DFT results

Compound	Space group	System	Theory	Remark	Result
IrAl₆Si₂	P6̄2m, no. 189	-	DFT (PBEsol)	without LO-TO splitting	top optical phonon 374 cm⁻¹
Ga₂S₂Te	I4₁md, no. 109	Bi dopant on a S site, 1 out of 16	DFT (r2SCAN)	-	net spin moment of the cell 1 μB; largest spin moment on one atom 0.149 μB
TaNb₂Mo₅	I4/mmm, no. 139	(100) slab, d_slab = 6.7 Å	DFT (LDA)	-	density of states within about 0.2 eV of the Fermi level 1.115 states/eV per atom
ferroelectric LiTaO3	R3c	Au substituting for Ta, 1 in 14	r²SCAN+D3(BJ)-ATM	-	substitution energy 12.28 eV
ScNi₂Al₂	P4/nmm, no. 129	-	PBEsol+DMFT	-	largest lasting moment of a d shell in the paramagnet 0.058 μB; largest instantaneous moment of a d shell 0.975 μB; mass enhancement of the quasiparticles 1.109
ordered Hf₀.₆Zr₀.₂Ti₀.₂N	R3m, no. 160	-	r²SCAN+SOC	-	density of states within about 0.4 eV of the Fermi level 0.321 states/eV per atom
ordered ZrPdCuGa₀.₅Al₀.₅	P4̄m2, no. 115	neutral Pd-on-Al antisite, 32-atom simulation cell, with respect to the elemental phases	DFT (PBEsol)	-	defect formation energy 0.65 eV
MgSnAt₄	-	neutral vacant Sn site in a sheet, supercell of 36 atoms	HISS	-	theoretical widest gap near the Fermi level 2.473 eV
Mg3IrCu	Cmcm	-	r²SCAN+SOC	doubtful: it includes the strain energy of another functional's geometry	energy of formation -0.21 eV per atom
Sc₄Ru₇Ge₆	Im3̄m, no. 229	-	hybrid DFT (HSE06)	-	density of states within about 0.4 eV of the Fermi level 0.532 states/eV per atom
LaW₂Si₂C	P4/mmm, no. 123	Bi dopant on a Si site, 1 out of 8	hybrid DFT (HSE06)	doubtful: it includes the strain energy of another functional's geometry	substitution energy 2.24 eV
MgScCu₂Ga₂	P3̄m1, no. 164	(112̄0) slab, d_slab = 6.4 Å	hybrid DFT (HSE06)	-	work function 4.36 eV